Simulation summary

r²SCAN predicts that MnRhCoAl in P-43m has a cell volume per atom of 13 Å^3/atom.
LDA predicts that Mg4Rh2PtAu in R-3m has a DOS near E_F (about ±0.2 eV) of 0.185 states/eV per atom.
r²SCAN predicts that ordered GaSb0.6As0.4 in C2 has a mean distance d_avg of the 4 nearest atoms from the Sb site of 2.644 Å.
r²SCAN predicts that Fe9Al2Ga in C2/c (remark: doubtful: it includes the strain energy of another functional's geometry) has an energy relative to the ordered Immm structure of 0.025 meV per atom.
PBEsol predicts that Mn2CoPt2Ni in P4mm (remark: not the ground state) has a DOS near E_F (about ±0.2 eV) of 1.144 states/eV per atom, a spin polarisation near the Fermi level of -45.59 %, a G_VRH of 79.83 GPa, a Young's modulus (Voigt–Reuss–Hill average) of 210.7 GPa, a C11 of 318.4 GPa and a C12 of 81.68 GPa.
PBEsol predicts that Ir2Pt3 in R-3m has a cell volume per atom of 15 Å^3/atom.
r²SCAN gives ordered Sn0.45Ge0.15Si0.4 in C2 (-1% uniaxial strain parallel to [001]) (remark: doubtful: the gap is so narrow that the bands may be crossed or inverted) a computed direct band gap of 0.068 eV.
GW (G₀W₀@HSE06) predicts that NaPbLaBr6 in P3 has a computed direct band gap of 5.409 eV.